compound  symmetry  case  theory  closest tin–fluorine distance, charge state +2 [Å]  magnitude of the Sn displacement from its lattice site for defect charge +2 [Å]  closest tin–fluorine distance, charge state +1 [Å]  magnitude of the Sn displacement from its lattice site for defect charge +1 [Å]  closest tin–fluorine distance, charge state 0 [Å]  magnitude of the Sn displacement from its lattice site for defect charge 0 [Å]
rutile MgF2  P42/mnm  Sn on Mg's site  HSE06  1.96  0.01  2.09  0.00  2.24  0.19